Calculated properties

Q: What does DFT (PBEsol) give for the band of the symmetric C-H stretch of CH3 bonded to O (3 modes per cell) at the reacting site before the step O-Hf(OMe)3* + H2S → O-Hf(OMe)2(SH)* + MeOH (earlier: Hf(OMe)4 monomer binds at O-H and loses OMe as MeOH) on (101) surface of α-cristobalite SiO2 with 4.9 Q³ silanols/nm² (cell covering 1.6 square nanometres) (remark: not checked against measurements; rough, from few k-points)?
A: The IR intensity per cell summed over both in-plane directions is 130 km/mol.